Simulation summary

cassiterite (SnO2), Zn-Ta pair (ZnSn–TaSn), charge +1, spin 1, about C1 symmetry, nucleus: Sn with 6 O at 2.02 to 2.19 Å, 4.93 Å from the atom with the most spin / r2SCAN on HSE06 geometries (remark: the isotropic part lacks core polarization) / a_iso(¹¹⁹Sn) 79.5 MHz / A_dip(¹¹⁹Sn) (A∥ = A_iso + 2A_dip) 2.87 MHz